{"compound": "MgCdTeSe", "space_group": "R3m", "system": "F on Se's site", "method": "r²SCAN+rVV10 with HSE06 band edges", "transition level above valence band (+1/-1) [eV]": 1.06, "transition level below conduction band (+1/-1) [eV]": 0.77}